Relaxed structures from a DFT study of Cu(dmap)2 adsorbed on Al-terminated θ-CuAl2(001) precovered with 5.5 C2H5 per nm²

They can include metastable forms and reference structures, such as a clean host or a free molecule. Learned potentials proposed many of the starting structures, and made any amorphous part.

A slab (Al80C20Cu30H50), relaxed in rev-vdW-DF2 with the first 60 atoms held:
180
Lattice="13.5152 0 0 0 13.5152 0 0 0 30" pbc="T T F"
Al 2.275 0.068 6
Al 5.474 0.428 6
Al 13.447 2.275 6
Al 3.131 2.635 6
Al 7.681 2.771 6
Al 10.88 3.131 6
Al 5.338 4.978 6
Al 8.537 5.338 6
Al 13.087 5.474 6
Al 2.771 5.834 6
Al 10.744 7.681 6
Al 0.428 8.041 6
Al 4.978 8.177 6
Al 8.177 8.537 6
Al 2.635 10.384 6
Al 5.834 10.744 6
Al 10.384 10.88 6
Al 0.068 11.24 6
Al 8.041 13.087 6
Al 11.24 13.447 6
Cu 0 0 7.218
Cu 9.461 1.352 7.218
Cu 5.406 2.703 7.218
Cu 1.352 4.055 7.218
Cu 10.812 5.406 7.218
Cu 6.758 6.758 7.218
Cu 2.703 8.109 7.218
Cu 12.164 9.461 7.218
Cu 8.109 10.812 7.218
Cu 4.055 12.164 7.218
Al 3.987 0.924 8.435
Al 7.186 1.284 8.435
Al 11.736 1.419 8.435
Al 1.419 1.779 8.435
Al 9.393 3.627 8.435
Al 12.591 3.987 8.435
Al 3.627 4.122 8.435
Al 6.826 4.482 8.435
Al 1.284 6.33 8.435
Al 4.482 6.69 8.435
Al 9.033 6.826 8.435
Al 12.232 7.186 8.435
Al 6.69 9.033 8.435
Al 9.889 9.393 8.435
Al 0.924 9.529 8.435
Al 4.122 9.889 8.435
Al 12.096 11.736 8.435
Al 1.779 12.096 8.435
Al 6.33 12.232 8.435
Al 9.529 12.591 8.435
Cu 0 0 9.653
Cu 9.461 1.352 9.653
Cu 5.406 2.703 9.653
Cu 1.352 4.055 9.653
Cu 10.812 5.406 9.653
Cu 6.758 6.758 9.653
Cu 2.703 8.109 9.653
Cu 12.164 9.461 9.653
Cu 8.109 10.812 9.653
Cu 4.055 12.164 9.653
Al 2.325 0.082 10.745
Al 5.263 4.984 10.73
Al 8.475 5.276 10.735
Al 13.141 5.556 10.695
Al 10.387 10.913 10.745
Al 11.218 13.411 10.732
Al 5.499 0.419 10.827
Al 13.484 2.266 10.841
Al 3.178 2.658 10.847
Al 10.903 3.104 10.831
Al 10.702 7.695 10.754
Al 0.467 8.091 10.836
Al 4.953 8.167 10.837
Al 5.85 10.712 10.834
Al 7.62 2.687 10.906
Al 2.71 5.837 10.87
Al 8.129 8.57 10.869
Al 0.149 11.235 10.896
Al 8.094 13.092 10.854
Al 2.642 10.386 10.959
Cu 10.828 5.347 12.077
Cu 12.248 9.462 12.075
Cu 4.144 12.132 12.128
Cu 0.035 13.5 12.128
Cu 9.442 1.372 12.162
Cu 5.383 2.606 12.197
Cu 1.429 4.018 12.171
Cu 6.743 6.892 12.193
Cu 2.652 8.079 12.198
Cu 8.145 10.808 12.182
Al 1.777 1.652 12.929
Al 9.156 3.776 12.945
Al 12.66 3.965 12.95
Al 12.386 7.008 12.904
Al 11.858 11.813 12.938
Al 11.741 1.41 12.977
Al 4.415 6.365 12.964
Al 9.136 6.832 12.975
Al 10.045 9.37 12.991
Al 4.35 9.748 13.027
Al 6.493 12.48 12.974
Al 6.636 4.566 13.096
Al 1.984 12.469 13.302
Al 1.5 6.135 13.529
Al 9.337 12.732 13.531
Al 4.375 0.702 13.626
Al 7.342 1.59 13.604
Al 3.629 3.794 13.596
Al 0.672 8.873 13.586
Al 7.473 8.886 13.739
C 12.097 2.771 14.674
H 11.088 2.381 14.918
H 11.93 3.837 14.968
C 4.666 9.509 14.992
H 3.755 7.542 15.216
H 13.174 10.524 15.172
H 1.847 10.804 15.218
C 2.021 11.889 15.207
H 12.417 8.958 15.335
H 5.548 10.066 15.337
H 0.636 2.526 15.401
H 5.52 7.533 15.429
C 13.401 9.462 15.379
H 3.804 10.097 15.355
H 13.169 1.058 15.474
C 1.511 6.334 15.544
H 3.082 12.015 15.462
C 9.256 12.521 15.542
C 4.603 0.53 15.64
C 13.138 2.147 15.603
C 7.486 2.155 15.554
H 9.214 3.507 15.616
C 3.267 3.552 15.571
C 4.604 8.119 15.614
H 6.734 2.955 15.664
H 2.256 3.969 15.691
H 1.581 7.418 15.721
C 7.952 8.755 15.727
H 9.026 9.019 15.662
H 8.768 11.543 15.686
H 6.392 12.767 15.746
H 3.168 2.489 15.82
H 12.855 6.189 15.833
H 7.95 7.666 15.929
H 11.266 11.738 15.923
H 5.023 1.493 15.96
H 2.424 5.917 15.985
H 0.086 12.523 16.03
H 8.575 13.267 15.977
H 3.582 0.508 16.055
H 9.571 1.834 16.125
H 11.135 13.49 16.144
H 7.113 1.311 16.153
C 8.807 2.627 16.151
H 0.222 4.684 16.178
H 4.474 5.268 16.247
H 4.895 11.94 16.18
C 5.418 12.904 16.247
H 1.421 0.135 16.341
C 0.277 5.781 16.256
C 10.595 12.537 16.281
C 1.162 12.584 16.259
C 4.231 4.234 16.547
H 5.188 3.694 16.614
H 12.911 2.349 16.663
H 4.461 8.158 16.709
H 7.24 10.583 16.731
C 0.464 9.321 16.791
C 7.348 9.504 16.919
H 1.53 9.591 16.855
H 8.695 2.931 17.207
H 0.365 8.295 17.166
H 6.36 9.118 17.2
H 0.275 6.018 17.335
H 1.307 12.139 17.258
H 5.632 13.076 17.317
H 10.469 12.393 17.369
H 13.439 9.973 17.498
H 3.819 4.281 17.57
H 7.995 9.4 17.806
